Ga4AuAg2Sr (I4/mmm), +2.4% uniaxial strain along [001]; r²SCAN; calculated band gap: 0.00 eV
La2UO6 (P-3m1); DD-RSH-CAM; calculated band gap: 4.24 eV
IrRu9 (P-6m2); BEEF-vdW; volume: 14.0 Å³ per atom
tetragonal GaAgS2, +3.6% biaxial strain in the (100) plane; PBEsol; mean electron mass: 0.12 electron masses
Hg2Cd3S3Se2 (R3m); HSE06; calculated smallest direct gap: 0.948 eV
wurtzite-derived ZnSiN2, +3% shear strain between [001] and [100]; PBEsol; mean electron mass: 0.33 electron masses
CdLa2S4 (Fd-3m); r²SCAN; calculated band gap: 1.54 eV [experiment: CdLa2S4 (Th3P4 type, I-43d): optical gap = 2.6 eV (approximate, optical absorption)]
RuLi4O4 (I4/m); HSE06; energy of formation: -1.61 eV per atom
Sn2AuNi9 (P4/mmm); PBEsol; energy of formation: -0.11 eV per atom
Fe8MnNi (P3m1); r²SCAN; net moment: 2.70 μB per atom
Co3FeSi2 (C2/m), at 10 GPa; LDA; net moment: 0.53 μB per atom
Ru6CoNi3 (P4mm); PBEsol; spin polarisation near the Fermi level: -7.14 %
Nd2MnReSn2 (P-4m2); PBEsol+DMFT; largest lasting moment of a d shell in the paramagnet: 3.162 μB; largest instantaneous moment of a d shell: 3.390 μB
Al3NiCo2 (P3m1); v2-sregTM; density of states within about 0.2 eV of the Fermi level: 0.779 states/eV per atom; spin polarisation near the Fermi level: -39.48 %; largest spin moment on one atom: 1.872 μB
Ni2Pt3Co2 (R3m); EAM (force field); bulk modulus: 201 GPa
Mg2ZnAl (P4mm); r2SCAN+D4 (remark: doubtful: it includes the strain energy of another functional's geometry); energy of formation: 0.03 eV per atom